r²SCAN run on DySc2Ru2Ir (space group #123) (remark: 4f moments left out) finished: net spin moment = 0.00 μ_B/atom
r²SCAN run on Co3TiO8 (space group #14), (101) facet finished: surface energy per unit area = 1.26 J/m²
r²SCAN run on IrSn (space group #191) finished: elastic shear modulus = 86 GPa, Young's modulus = 222 GPa
HSE06 run on C4H4BBr (space group #18) finished: calculated smallest direct gap = 2.60 eV
r²SCAN+rVV10 run on ZrNiAl2 (space group #63), (112) facet, spin polarization neglected finished: electron work function = 4.43 eV
r²SCAN+DMFT at 600 K with a fixed double counting run on Ti6MnFe14Si7 (space group #148), double counting: fixed, bands: r2scan, kelvin: 600 (remark: sensitive to the assumed scattering) finished: S²σ (paramagnetic, DMFT, T = 600 K) = 9.5 μW/(cm K²)
r²SCAN+rVV10 run on MgCd2As2 (space group I41/acd), (100) surface finished: surface energy per unit area = 0.77 J/m²
r²SCAN, for the best-conducting or the mean polarisation run on Mo8O15N (space group #1), wavelength: 555, thickness: 200 (remark: above a zero of ε1 at 0.61 eV that is too damped to count) finished: lowest plasmon energy for the electric field along the most conductive direction or averaged over directions = 11.36 eV
r²SCAN, with a whole hole run on SOF2 (space group P21), element: S, hole: whole finished: position of the first maximum in the first derivative of the full-core-hole S K-edge XAS spectrum = 2476.6 eV, position of the first S K-edge XANES peak (full core hole) = 2477.1 eV, cross-section σ at the first sulfur K-edge NEXAFS peak with a full 1s hole = 0.735 Mb, S K-edge XANES main peak position with a full core hole = 2477.1 eV
r²SCAN run on Zr5Te4 (space group #87) finished: calculated bandgap = 0.00 eV
r²SCAN run on GeRe2O6 (space group #60) finished: maximum local magnetic moment = 0.46 Bohr magnetons, saturation magnetisation μ_0M_s = 0.00 T, energy change from FM to the most stable non-FM ordering = -67 meV per magnetic atom
r²SCAN+rVV10 run on Sm3Ni6Sb5 (space group #174) finished: volume per atom = 19.7 Å³ per atom
Boltzmann equation in PET-MAD, on a structure that the potential relaxed and DFT didn't run on CsCuO (space group #142), temperature: 300 finished: MLIP-BTE fraction of phonon thermal conductivity arising from intermode tunneling at room temperature = 36.67 %, four-phonon scattering fraction for heat-carrying phonons at room temperature (BTE, MLIP) = 20.5 %, phonon mean free path at which the normalized cumulative κL reaches 0.5 (BTE with an MLFF, T = 300 K) = 6.9 nm, κL along a at room temperature (MLIP, BTE) = 0.45 W/m-K, κL along b at room temperature (BTE, MLIP) = 0.45 W/m-K, κL,c(300 K) from MLIP + phonon BTE = 0.66 W/m-K
r²SCAN run on ZnGa2GeO6 (space group #146) finished: calculated bandgap = 2.89 eV
r²SCAN run on PbTiWO6 (space group P21/c) finished: calculated bandgap = 2.76 eV
r²SCAN run on NiSiTe (space group #61) finished: crystal density = 6.67 g/cc, signed distance to the hull of all other phases (positive above) = 136 meV/atom, cohesive energy = 4.05 eV atom⁻¹, density of states at the Fermi energy = 0.07 per eV per atom